Computed values

MACE-MPA-0 (machine-learned potential) run on rhombohedral In3B2P2As3 in R3m finished: C44 = 16.32 GPa, Poisson's ratio νH in the Hill approximation = 0.414, theoretical Vickers hardness (Hv, empirical model) = 1.870 GPa, speed of sound (longitudinal, polycrystalline) = 4.167 km s⁻¹, aggregate shear-wave velocity VS = 1.593 km s⁻¹, elastic Debye temperature θD = 191.4 K
PET-OMat-S (machine-learned potential) run on rhombohedral In5N2P2Sb in R3m finished: C44 = 20.37 GPa, Poisson's ratio νH in the Hill approximation = 0.330, speed of sound (longitudinal, polycrystalline) = 4.064 km s⁻¹, aggregate shear-wave velocity VS = 2.049 km s⁻¹, elastic Debye temperature θD = 238.4 K
PBEsol run on cubic Ca6TiO8 in Fm-3m finished: C44 = 74.19 GPa, Poisson's ratio νH in the Hill approximation = 0.226, speed of sound (longitudinal, polycrystalline) = 7.988 km s⁻¹, aggregate shear-wave velocity VS = 4.751 km s⁻¹, elastic Debye temperature θD = 654.9 K
EAM (force field) run on Pd4PtAg4 in I4/mmm finished: C44 = 64.73 GPa, largest normal-mode wavenumber at the simulation cell's Brillouin-zone center = 177.9 cm-1, mixing energy relative to Pd5Ag4 and Pt5Ag4 in the I4/mmm structure = 7.092 meV atom⁻¹, Poisson's ratio νH in the Hill approximation = 0.370, speed of sound (longitudinal, polycrystalline) = 4.055 km s⁻¹, aggregate shear-wave velocity VS = 1.843 km s⁻¹
SevenNet-0 (machine-learned potential) run on tetragonal YZn2Al2 in I4/mmm finished: C44 = 23.38 GPa, Poisson's ratio νH in the Hill approximation = 0.387, speed of sound (longitudinal, polycrystalline) = 4.696 km s⁻¹, aggregate shear-wave velocity VS = 2.014 km s⁻¹, elastic Debye temperature θD = 255.9 K
PBEsol run on tetragonal AgHg2BSe4 in I-4 finished: C44 = 23.73 GPa, Poisson's ratio νH in the Hill approximation = 0.367, speed of sound (longitudinal, polycrystalline) = 3.453 km s⁻¹, aggregate shear-wave velocity VS = 1.581 km s⁻¹, elastic Debye temperature θD = 185.3 K
PET-OMAD-S (machine-learned potential) run on tetragonal MoCuAl in I4mm finished: C44 = 101.5 GPa, Poisson's ratio νH in the Hill approximation = 0.354, speed of sound (longitudinal, polycrystalline) = 5.637 km s⁻¹, aggregate shear-wave velocity VS = 2.676 km s⁻¹, elastic Debye temperature θD = 374.7 K
PET-OMAD-S (machine-learned potential) run on SrTe2 in I4/mcm finished: C44 = 24.13 GPa, Poisson's ratio νH in the Hill approximation = 0.230, speed of sound (longitudinal, polycrystalline) = 3.475 km s⁻¹, aggregate shear-wave velocity VS = 2.058 km s⁻¹, elastic Debye temperature θD = 210.9 K
PET-OMat-S (machine-learned potential) run on hexagonal HfZrSi in P63/mmc finished: C44 = 68.26 GPa, Poisson's ratio νH in the Hill approximation = 0.304, speed of sound (longitudinal, polycrystalline) = 4.789 km s⁻¹, aggregate shear-wave velocity VS = 2.541 km s⁻¹, elastic Debye temperature θD = 317.9 K
PET-OMAD-S (machine-learned potential) run on trigonal Ca2GeSe3 in P-3m1 finished: C44 = 45.32 GPa, Poisson's ratio νH in the Hill approximation = 0.236, speed of sound (longitudinal, polycrystalline) = 4.664 km s⁻¹, aggregate shear-wave velocity VS = 2.743 km s⁻¹, elastic Debye temperature θD = 312.6 K
SevenNet-l3i5 (machine-learned potential) run on hexagonal Nb4InC2S in P-6m2 finished: C44 = 57.36 GPa, Poisson's ratio νH in the Hill approximation = 0.323, speed of sound (longitudinal, polycrystalline) = 5.616 km s⁻¹, aggregate shear-wave velocity VS = 2.871 km s⁻¹, elastic Debye temperature θD = 388.4 K
PBEsol run on tetragonal Pb4CdTe5 in I4/m finished: C44 = 13.26 GPa, Poisson's ratio νH in the Hill approximation = 0.288, speed of sound (longitudinal, polycrystalline) = 3.051 km s⁻¹, aggregate shear-wave velocity VS = 1.665 km s⁻¹, elastic Debye temperature θD = 173.9 K